Simulation summary

With r²SCAN+rVV10 with HSE06 band edges, we obtain for InGaAs2(100) [zincblende (110)] with a Xe(100) overlayer a valence-band edge of Xe above that of InGaAs2 of -3.19 eV and a conduction-band edge of Xe above that of InGaAs2 of 3.22 eV.

With r²SCAN+rVV10 with HSE06 band edges, we obtain for I-42d AgAlS2(101) on Fm-3m CaTe(100) a valence-band edge of AgAlS2 above that of CaTe of -0.889 eV and a conduction-band edge of AgAlS2 above that of CaTe of 0.279 eV.

With r²SCAN+rVV10 with HSE06 band edges, we obtain for GaAs(111)B with a PbI2(0001) overlayer a valence-band edge of PbI2 above that of GaAs of -2.43 eV and a conduction-band edge of PbI2 above that of GaAs of -1.54 eV.

Calculations on P-3m1 CaZn2P2(0001) on P63mc InN(10-10) with r²SCAN+rVV10 with HSE06 band edges yield a valence-band edge of CaZn2P2 above that of InN of 0.976 eV and a conduction-band edge of CaZn2P2 above that of InN of 1.79 eV.

Calculations on KI(100) with a polar orthorhombic ZrO2(110) overlayer, lattice match 2 with r²SCAN+rVV10 with HSE06 band edges yield a valence-band edge of ZrO2 above that of KI of -0.618 eV and a conduction-band edge of ZrO2 above that of KI of 0.172 eV.

Calculations on Pnma CaTiO3(100) on P-43m Cu3VS4(110) with r²SCAN+rVV10 with HSE06 band edges yield a valence-band edge of CaTiO3 above that of Cu3VS4 of -2.35 eV and a conduction-band edge of CaTiO3 above that of Cu3VS4 of -0.423 eV.

With r²SCAN+rVV10 with HSE06 band edges, we obtain for rhombohedral Al2O3(01-12) with a SrCaSn(100) overlayer a valence-band edge of SrCaSn above that of Al2O3 of 5.37 eV and a conduction-band edge of SrCaSn above that of Al2O3 of -2.20 eV.

With r²SCAN+rVV10 with HSE06 band edges, we obtain for SrBi2O4(100) with a Si3Ge(112) [diamond structure (110)] overlayer a valence-band edge of Si3Ge above that of SrBi2O4 of 2.31 eV and a conduction-band edge of Si3Ge above that of SrBi2O4 of -0.400 eV.

With r²SCAN+rVV10 with HSE06 band edges, we obtain for GdInO3(11-20) with a MgSiAs2(100) overlayer (remark: 4f levels left out) a valence-band edge of MgSiAs2 above that of GdInO3 of 2.50 eV and a conduction-band edge of MgSiAs2 above that of GdInO3 of 0.714 eV.

With r²SCAN+rVV10 with HSE06 band edges, we obtain for MgAl2O4(110) with an InSb(110) overlayer a valence-band edge of InSb above that of MgAl2O4 of 3.47 eV and a conduction-band edge of InSb above that of MgAl2O4 of -3.71 eV.

Calculations on V2O5(001) with a MgPSe3(0001) overlayer with r²SCAN+rVV10 with HSE06 band edges yield a valence-band edge of MgPSe3 above that of V2O5 of 2.12 eV and a conduction-band edge of MgPSe3 above that of V2O5 of 2.29 eV.

Calculations on Zr3GeO8(001) with a SbI3(10-11) overlayer with r²SCAN+rVV10 with HSE06 band edges yield a valence-band edge of SbI3 above that of Zr3GeO8 of 2.55 eV and a conduction-band edge of SbI3 above that of Zr3GeO8 of -0.975 eV.

With r²SCAN+rVV10 with HSE06 band edges, we obtain for Zn2SnO4(100) [spinel (110)] with a cubic CdSe(110) overlayer, lattice match 2 a valence-band edge of CdSe above that of Zn2SnO4 of 1.16 eV and a conduction-band edge of CdSe above that of Zn2SnO4 of -0.267 eV.

With r²SCAN+rVV10 with HSE06 band edges, we obtain for rhombohedral InSe(0001) with a CaCrO4(100) overlayer a valence-band edge of CaCrO4 above that of InSe of -3.00 eV and a conduction-band edge of CaCrO4 above that of InSe of -0.565 eV.

Calculations on Fm-3m PbSe(110) on Ia-3 Lu2O3(110) with r²SCAN+rVV10 with HSE06 band edges yield a valence-band edge of PbSe above that of Lu2O3 of 2.41 eV and a conduction-band edge of PbSe above that of Lu2O3 of -3.00 eV.

With r²SCAN+rVV10 with HSE06 band edges, we obtain for Cu3VSe4(110) with a CaPdF6(01-12) overlayer a valence-band edge of CaPdF6 above that of Cu3VSe4 of -3.33 eV and a conduction-band edge of CaPdF6 above that of Cu3VSe4 of -0.589 eV.